Calculated properties

- Ti3GeO8 (Cmmm): HSEsol calculated band gap 3.16 eV
- monoclinic AlGa2InO6 (C2/c): HSE calculated band gap 3.84 eV